AgScO2 in P63/mmc (wavelength: 193) was studied in HSE06, where its refractive index n at 193 nm from the HSE06 band structure equals 1.87 and its HSE06 birefringence at 193 nm equals 0.272.
Ta₂LaO₅N in P4/mmm, no. 123 (wavelength: 193) was studied in HSE06, where its refractive index n at 193 nm from the HSE06 band structure equals 2.60 and its HSE06 birefringence at 193 nm equals 0.137.
Within HSE06, BaNiF6 in R-3m (wavelength: 193) is found to have a refractive index n at 193 nm from the HSE06 band structure of 2.07 and a HSE06 birefringence at 193 nm of 0.200.
Within HSE06, ScNbO4 in I-4m2 (wavelength: 193) is found to have a refractive index n at 193 nm from the HSE06 band structure of 2.52 and a HSE06 birefringence at 193 nm of 0.333.
AgNaF₄ in I4/mcm, no. 140 (wavelength: 193) was studied in HSE06, where its refractive index n at 193 nm from the HSE06 band structure equals 1.19 and its HSE06 birefringence at 193 nm equals 0.392.
MoO₃ in R3c, no. 161 (wavelength: 193) was studied in HSE06, where its refractive index n at 193 nm from the HSE06 band structure equals 1.62 and its HSE06 birefringence at 193 nm equals 0.554.
Within HSE06, Pd₃MgO₆ in Cmmm, no. 65 (wavelength: 193) is found to have a refractive index n at 193 nm from the HSE06 band structure of 1.85 and a HSE06 birefringence at 193 nm of 0.811.
defect chalcopyrite Al₂ZnTe₄ (wavelength: 193) was studied in HSE06, where its refractive index n at 193 nm from the HSE06 band structure equals 1.83 and its HSE06 birefringence at 193 nm equals 0.026.
TeO₂ in Fdd2, no. 43 (wavelength: 193) was studied in HSE06, where its refractive index n at 193 nm from the HSE06 band structure equals 2.38 and its HSE06 birefringence at 193 nm equals 0.474.
CdMg₅S₆ in C2/m, no. 12 (wavelength: 193) was studied in HSE06, where its refractive index n at 193 nm from the HSE06 band structure equals 3.38 and its HSE06 birefringence at 193 nm equals 0.056.